Calculated properties

Ti at the coherent interface of Rh(111) with Ru(0001), one solute atom per 0.75 nm², matched at 1:1 surface cells, rotated by 0°, Ru strained by -0.6% and -0.6%
functional: GGA-PBEsol
remark: the same calculation in r2SCAN missed its lab check; an idealized interface, with no sites tried inside the Ru; the conductor would break within itself first
Rice-Wang change in the work of separation per solute atom (negative if embrittling) (solute on the Rh fracture surface): -0.52 eV

wurtzite aluminium nitride, pair made of Ca incorporated on the Al sublattice and Be incorporated on the Al sublattice, charge -1, spin 1/2, about C1 symmetry, nucleus: Al with 4 N at 1.86 to 1.90 Å, 1.9 Å from the atom with the most spin
functional: PBEsol on HSE06 geometries
quadrupole coupling eQVzz/h of ²⁷Al: -3.97 MHz
net spin on the atom (in its Voronoi cell): 0.001 electrons

low quartz (silicon(IV) oxide), pair made of As incorporated on the Si sublattice and Al incorporated on the Si sublattice, ground-state structure at each charge state q
functional: r²SCAN
remark: the pair may not be bound; not checked against measurements
relaxation volume (charge -2, Fermi level at the valence band top): 25.5 Å³
relaxation volume (charge -2, Fermi level at the conduction band bottom): -4.3 Å³
slope of the formation energy with tensile biaxial strain in the (001) plane (charge -2, Fermi level at the valence band top): -75 meV/%
slope of the formation energy with tensile strain under uniaxial stress along [100] (charge -2, Fermi level at the valence band top, minimum over orientations): -51 meV/%
slope of the formation energy with tensile strain under uniaxial stress along [100] (charge -2, Fermi level at the valence band top, maximum over orientations): -13 meV/%

O vacancy with added Cl near the Si4O5N2/Si(001) interface, a-Si4O5N2 side of interface 1, d = 0.3 Å
functional: HSE
remark: one site in one model; its depth differs with its charge; not checked against measurements
passivation reaction energy (negative if exothermic) exchanging atoms with Cl2 molecules (Fermi level at mid-gap of Si): -0.57 eV
passivation reaction energy (negative if exothermic) from HCl, releasing 1/2 H2 (Fermi level at mid-gap of Si): 0.41 eV

inward diffusion of F at the C49-TiSi2(021) surface terminated by Si, axes a < c < b, the most weakly bound atom of an adsorbed layer of 9.8 F atoms/nm² (8 per cell), with the others left on the surface, from its most stable site up to 2.37 Å deep to that 2.37 to 4.73 Å deep
functional: RPBE on rescaled rev-vdW-DF2 geometries
remark: not checked against measurements; the real surface would probably be partly covered by its own adatoms; a host atom moved far off its site; metastable, as a structure with a displaced host atom lies lower; the saddle leads to a state with a displaced host atom; not the effective barrier, as the route passes a lower minimum that would trap the atom
energy of the saddle point relative to the starting site (without zero-point energy): 0.21 eV

hydroxyl-covered α-Al2O3(0001) surface bearing 15.3 bridging OH groups nm⁻², reaction Ni(CO)4 → Ni(CO)3* + CO (neutral ligand's displacement), 1.37 nm² supercell
functional: transition-state theory on HSE06-D3(BJ)//r²SCAN+rVV10
remark: not checked against measurements
log10 of the rate of crossing the barrier in s⁻¹ (from the gas at 1 Torr, per free site, 100 °C): -3.4
log10 of the rate of crossing the barrier in s⁻¹ (from the gas at 1 Torr, per free site, 200 °C): -2.1
log10 of the rate of crossing the barrier in s⁻¹ (from the gas at 1 Torr, per free site, 300 °C): -1.2
log10 of the rate of crossing the barrier in s⁻¹ (from the gas at 1 Torr, per free site, 400 °C): -0.5
log10 of the rate constant of crossing the barrier in s⁻¹ (from the adsorbed state, 100 °C): 1.6
log10 of the rate constant of crossing the barrier in s⁻¹ (from the adsorbed state, 200 °C): 4.2

InGaZnO4 (amorphous), O atom (of a hydroxyl; neighbours Zn at 2.03 Å (which has 4 O), Zn at 2.07 Å (5 O), In at 2.35 Å (6 O); H at 0.970 Å; 0.97 Å from the defect) at interstitial H (charge +1; as a hydroxyl; nearest metals In at 2.5 Å, Zn at 2.5 Å, Zn at 2.5 Å, Ga at 2.8 Å and Zn at 3.1 Å)
functional: r²SCAN with half a core hole
remark: such values missed their lab check; a learned potential made the glass
shift of the onset of the O K-edge absorption (relative to the same atom without the defect): 2.55 eV
shift of the centroid of the O K-edge absorption (relative to the same atom without the defect): 1.29 eV

oxidative attack of HO2⁻ on the Si–Si bond of the SiF3–SiH2SiH3 cluster model of Si in water, alternative path (not the lowest found) via multi-step oxidation, 3 extra explicit waters, 1 M etchant
functional: r²SCAN-D4/SMD//B3LYP-D4
remark: this method missed its lab check; rough, as a constrained structure stands in for a saddle
Gibbs energy barrier at 25 °C (largest rise from the reactants or any minimum reached first): 21.3 kJ/mol

CH3NH(ads) → CH3(ads) + NH(ads) on NiAl(100) with Al termination
functional: harmonic transition-state theory on optB88-vdW//rev-vdW-DF2
remark: the same calculation in rev-vdW-DF2 missed its lab check on barriers
log10 of the forward rate constant in s⁻¹ (200 °C): -7.2
log10 of the forward rate constant in s⁻¹ (300 °C): -3.4
log10 of the forward rate constant in s⁻¹ (400 °C): -0.8
log10 of the backward rate constant in s⁻¹ (300 °C, per site at unit coverages): -10.1

N on Si's site near the interface of nitrided SiO2 on Si(001), 4.2 Å into the Si from interface 1
functional: r²SCAN
remark: one site in one model; the same calculation in HSE06 missed its lab check
transition level above valence band of Si (0/-1): 0.69 eV

shorted PbTiO3-based FeCAP (P4mm phase, (001) orientation) with Ag(001) electrodes, N = 16 cation planes, terminations TiO2 (bottom) and PbO (top), Ag electrodes, fcc, in-plane lattice set by the film, sharp interfaces, single domain
functional: r²SCAN+rVV10
remark: not checked against measurements
lower principal strain of the electrode to fit the film (positive if tensile): -5.0 %
higher principal strain of the electrode to fit the film (positive if tensile): -5.0 %

adsorbate-free Pd (111) facet, O atom (in OH; bonded to H, and to 2 Pd of the surface; donating an H bond to O) of reacted H2O2 (split into 2 × OH (on Pd)), at a coverage of 0.95/nm²
functional: r²SCAN+rVV10
remark: other products may be lower
bond length O-H: 1.01 Å
bond length O-Pd (to the surface): 2.07 Å
hydrogen-bond length from H to its acceptor (donated to O): 1.63 Å
height above the adsorbate-free surface's top heavy atom: 1.5 Å

rutile SnO2 (space group P42/mnm), Tc on Sn's site, charge 0, spin 3/2, about D2h symmetry, nucleus: O with 1 Tc at 2.02 Å and 2 Sn at 2.07 Å, 2.02 Å from the atom with the most spin, mean of 4 alike
functional: PBEsol on HSE06 geometries
isotropic ¹⁷O hyperfine coupling a: 0.57 MHz
axial ¹⁷O hyperfine coupling b (A∥ = a + 2b): -3.30 MHz
quadrupole coupling eQVzz/h of ¹⁷O: 5.86 MHz
net spin on the atom (in its Voronoi cell): 0.100 electrons

reaction Cu(vtms)* → Cu* + vtms* on Al/Cu-terminated θ-CuAl2(101), vtms: vinyltrimethylsilane, SiC5H12
functional: RPBE//rev-vdW-DF2
remark: the saddle has no imaginary mode on a rigid slab
activation barrier from the adsorbed reactant: 0.48 eV

gaseous ZrCl3(OtBu), name: (tert-butoxo)trichlorozirconium
functional: binary-encounter-Bethe (BEB) theory on Hartree-Fock orbitals with an ωB97M-V threshold
remark: not checked against measurements
electron-impact ionization rate coefficient (Maxwellian electrons, kT = 2 eV): 2.9e-16 m³/s

Ge(110), with one F on each top Ge atom, etch step (*Ge)(*GeF)2GeF + NH3(g) → (*Ge)(*GeF)2Ge(NH2) + HF(g) (NH3 replacing F), 1.36 nm² cell
functional: r²SCAN+rVV10
zero-point correction to the activation barrier (from the adsorbed state): -0.11 eV
zero-point correction to the transition-state energy (relative to the separated reactants): 0.01 eV
zero-point correction to the adsorption energy before reaction: 0.13 eV
zero-point correction to the reaction energy (from the separated reactants to the separated products): -0.04 eV